First-principles data

With hybrid DFT (HSE06), we obtain for intralayer interstitial Si in free-standing monolayer MoTe₂ (2H phase) (remark: the defect holds the carrier little better than the perfect sheet does; a charge is only barely stable; such values missed their lab check) a transition level above valence band (0/-1) of 1.53 eV, a transition level below conduction band (0/-1) of 0.04 eV and a transition level relative to the vacuum level (0/-1) of -3.68 eV. Calculations on the NiPr₂⁺ (rearranged structure) + SiF₃⁻ ion-pair channel of electron collisions with SiF₃(NiPr₂) in the gas phase with ωB97M-V//ωB97X-D3(BJ) (remark: not checked against measurements) yield a thermochemical threshold energy at 0 K of 7.14 eV. Calculations on interstitial F in diamond-cubic Ge (Fd-3m) (charge -1) with DFT (r2SCAN) yield a distance from F to Ge (the 4 nearest Ge) of 2.43 Å, a stretching force constant between F and Ge (the 4 nearest Ge) of -0.4 eV/Å², a distance from F to Ge (the 5th to 10th nearest Ge) of 2.86 Å and a stretching force constant between F and Ge (the 5th to 10th nearest Ge) of 0.7 eV/Å². With transition-state theory on optB88-vdW//r2SCAN+rVV10 (no better than guessing on published processes), we obtain for the initial uptake of tricarbonyl(cycloheptatriene)molybdenum after the inhibitor (dimethylamino)trimethylsilane (100 Pa; a layer with a one-molecule gap in each cell wherever it stays) on pair of bare Mo(110) and, as its reference, amorphous SiO₂ with 4.1 OH/nm² (precursor partial pressure 10 Pa) (remark: r2SCAN+rVV10 missed its lab check on sticking probabilities; first steps on ideal surfaces, not a film's selectivity; one patch of a glass that a learned potential made; the limits are for a further step that takes 1 s or no time; the slab has a lower form; this approach missed its lab check on selectivity; uptake on Mo(110) may be too high; uptake on SiO2 is rough) a lower limit of log10 of the uptake rate on Mo(110) over that on SiO2 (150 °C) of 10.8, a lower limit of log10 of the uptake rate on Mo(110) over that on SiO2 (250 °C) of 9.8, a upper limit of log10 of the uptake rate on Mo(110) over that on SiO2 (150 °C) of 14.4 and a upper limit of log10 of the uptake rate on Mo(110) over that on SiO2 (250 °C) of 15.1. With transition-state theory on r2SCAN+rVV10, we obtain for one NH3 molecule in densified a-SiO₂ (remark: not checked against measurements; the glass is a bond-switching model; uncertain by an order of magnitude or more; a real film may be far more permeable; in some cells a lower path may be missing, or one of the path's saddles is unconfirmed, so the barrier may be too low) a log10 of the permeability in mol/(m s Pa) (dilute gas, 200 °C, median over 5 cells) of -27.7, a log10 of the permeability in mol/(m s Pa) (dilute gas, 400 °C, median over 5 cells) of -24.3 and a log10 of the permeability in mol/(m s Pa) (dilute gas, 900 °C, median over 5 cells) of -20.7. Calculations on the reaction O-H* + MoO2Cl2 → O-MoO2Cl* + HCl at a full inhibitor layer of trimethoxy(propyl)silane (bound by Si(nPr)(OMe)3 + H* → SiC5H13O2* + CH4O; 1.6 per nm²), less one molecule per cell, on OH-terminated amorphous Ta₂O₅ (4.7 OH nm⁻²) (1.27 nm² supercell) with optB88-vdW//r2SCAN+rVV10 (remark: not checked against measurements; an unconfirmed saddle; one patch of a glass that a learned potential made; the slab has a lower form) yield a transition-state energy (relative to the separated reactants) of -0.55 eV, an activation barrier (from the adsorbed state) of 0.63 eV and a shift of the transition-state energy by the inhibitor (inhibited less uninhibited surface, each at its best site) of 0.70 eV. With r2SCAN+rVV10, we obtain for a full inhibitor layer of ethanol (bound by EtOH → C2H5O* + ½ H2) on pristine Cu(111) (lateral cell area 1.48 nm², 4.7 molecules per square nanometre) a diameter of the widest opening once the most weakly held molecule is removed of 2.9 Å, a fraction of the surface covered by the molecules' van der Waals spheres of 0.85, a diameter of the widest opening of 1.5 Å and a mean height of the molecules' top atoms above the surface of 4.3 Å. Calculations on the gas-phase reaction GeCl3(NEtMe) → GeCl3 + NEtMe with PBE0-D3(BJ) (remark: not checked against measurements) yield a bond dissociation enthalpy at 298 K of 283.1 kJ/mol and a reaction entropy at 298 K and 1 bar of 193 J/(mol K). With DD-PBE0 on HSE06 geometries, we obtain for the arsenic vacancy in As1 Ga1 (Q = 0, S = 1/2, point group ~Cs) (remark: this charge is never the stable one) a net spin on all the As atoms of 0.35 electrons and a net spin on all the Ga atoms of 0.65 electrons. With r2SCAN+rVV10, we obtain for single Zn atom on freestanding monolayer 1H-WS₂ with an O_S substitutional defect in the upper face (activated state for permeation through the membrane) a height above the sheet's mid-plane of 0.67 Å, a Bader charge of Zn of 0.74 e, a Hirshfeld moment of Zn of 0.00 μB, a net spin moment of 0 μB, a shortest Zn-O distance of 1.84 Å and a shortest Zn-S distance of 2.24 Å. Calculations on the transformation of W(O)₂(OH)(OW(O)₂(OH)) into W(O)₂F(OH) and W(O)₂(OH)₂ by reaction with HF under aqueous conditions (1 mol dm⁻³ in pure water, undissociated forms, no explicit solvent) with ωB97M-V/C-PCM//B3LYP-D4 (remark: checked against only a few measurements) yield a Gibbs energy of reaction at 25 °C of -11.5 kJ/mol. With r2SCAN+rVV10 + harmonic transition-state theory on rescaled rev-vdW-DF2 geometries and vibrations, we obtain for inward diffusion of O at the Rh(111) surface (the most weakly bound atom of an adsorbed layer of 10.6 O atoms/nm² (6 per cell), with the others left on the surface, from its most stable site on the surface to that up to 2.15 Å deep) (remark: not checked against measurements; the slab may have a lower magnetic state; the saddle leads to a state with a displaced host atom) a log10 of the rate constant in s⁻¹ (200 °C) of -10.2, a log10 of the rate constant in s⁻¹ (300 °C) of -6.1 and a log10 of the rate constant in s⁻¹ (400 °C) of -3.3. Calculations on a 3-atom Cu cluster on W(110), with half a layer of O in threefold hollows (2×1) (lowest form found, unreacted with the surface) with RPBE (remark: the same calculation in r2SCAN+rVV10 missed its lab check) yield a binding energy per atom against isolated adatoms (positive if bound) of 0.18 eV, an energy to detach one atom as an isolated adatom of 0.29 eV, an energy per atom relative to the bulk metal of 0.53 eV and a binding energy per atom against free atoms (positive if bound) of 2.51 eV. With HSE06 on r2SCAN+rVV10 geometries, we obtain for sphalerite-structure GaN:(Ca,Hf) with 12.5 at.% Ca and 12.5 at.% Hf relative to all cations (zero stress, one Ga₃₆Ca₆Hf₆N₄₈ special quasirandom structure (SQS)) (remark: not checked against measurements) an energy relative to the wurtzite phase of 41.8 meV per formula unit. Calculations on a tantalum dopant on an aluminum site in corundum (Al₂O₃) (lowest-energy configuration for each charge state) with DD-r2SCAN (remark: the supercell may bias an open shell's anisotropy; not checked against measurements) yield a slope of the formation energy with tensile biaxial strain in the (001) plane (charge 0) of -313 meV/% and a slope of the formation energy with tensile strain under uniaxial stress along [100] (charge 0) of -110 meV/%. Calculations on the reaction Sc(Me2amd)2* + F* → Sc vacancy + ScF(Me2amd)2(g) (Me2amd = N,N'-dimethylacetamidinate) at a top Sc atom (originally bonded to 5 F) on ScF₃(100), fivefold site (1.62 nm² surface cell) with rev-vdW-DF2//r2SCAN+rVV10 (remark: not checked against measurements; a state may be metastable; crowded by its periodic images; the vacancy's form may be peculiar to r2SCAN+rVV10) yield a desorption energy of the etch product of 4.12 eV.